First-principles data

compound & space group & functional & result \\
\hline
MgPd7Au4 & P-1 & DFT (PBEsol) & atomic volume 15.4 Å^3/atom \\
YInTe2 & R-3m & r2SCAN+rVV10 & theoretical bandgap energy 0.00 eV \\
Hf$_{3}$Nb$_{2}$B$_{6}$ & Cmmm, no. 65 & DFT (r2SCAN) & D$_{calc}$ 10.31 g/cm³; decomposition energy ΔE$_{d}$ (compound minus competing phases) 9 meV/atom; E$_{coh}$ 7.17 eV per atom; DOS(E$_{F}$) 0.25 per eV per atom \\
Ag$_{2}$CdGeSe$_{4}$ & Pna2$_{1}$, no. 33 & DFT (r2SCAN) & modulus of rigidity 14 GPa; elastic modulus 38 GPa \\
Zn(C$_{2}$H$_{5}$N$_{5}$)(CO$_{3}$) & Pna2$_{1}$, no. 33 & r2SCAN+rVV10 & atomic volume 11.8 Å^3/atom \\
Li3NbO4 & I-43m & DFT (r2SCAN) & modulus of rigidity 65 GPa; elastic modulus 161 GPa \\
Zn$_{2}$SiTe$_{4}$ & I$\bar{4}$, no. 82 & hybrid DFT (HSE06) & theoretical minimum direct band gap 1.82 eV; theoretical band gap with SOC 1.46 eV; D$_{calc}$ 5.32 g/cm³; decomposition energy ΔE$_{d}$ (compound minus competing phases) 28 meV/atom \\
In$_{2}$V$_{2}$O$_{7}$ & Fd$\bar{3}$m, no. 227 & hybrid DFT (HSE06) & theoretical minimum direct band gap 2.64 eV \\
CaLaMgTaO6 & P21 & r2SCANh, of the electrons alone, at long wavelengths & Δn 0.039; index of refraction 1.987 \\
PbSnO3 & R-3 & AMSET without the carriers' screening of phonons (r2SCAN's bands fitted to HSE06's, with spin-orbit coupling) & μ$_{n}$ at 900 K from AMSET 2 cm2/V·s; maximum n-type power factor at 900 K (AMSET) 7.3 μW/(cm K²); Seebeck coefficient calculated with AMSET at 900 K and an electron concentration of 10¹⁹ cm⁻³ -577 uV/K; maximum n-type thermoelectric figure of merit at 900 K for an assumed κ$_{L}$ 0.54; AMSET electron mobility along the second-best axis at 900 K 1 cm2/V·s; electron POP scattering rate at 900 K (undoped crystal) 502.0 per ps \\
PrMgGa & P$\bar{6}$2m, no. 189 & DFT (PBEsol) & modulus of rigidity 40 GPa; elastic modulus 97 GPa \\
CsHg$_{2}$Br$_{4}$ & P$\bar{1}$, no. 2 & r2SCAN+rVV10 & formation energy per atom -0.95 eV per atom \\
WTeS & P$\bar{3}$m1, no. 164 & r2SCAN+rVV10 & formation energy per atom -0.41 eV per atom \\
VSbO5 & C2/c & r2SCAN+rVV10 & formation energy per atom -2.01 eV per atom \\
Cu$_{2}$MgSiTeSe$_{3}$ & Cm, no. 8 & DFT (r2SCAN) & formation energy per atom -0.56 eV per atom \\
Li2Ni3F8 & C2/m & r2SCAN+U & modulus of rigidity 23 GPa; elastic modulus 62 GPa \\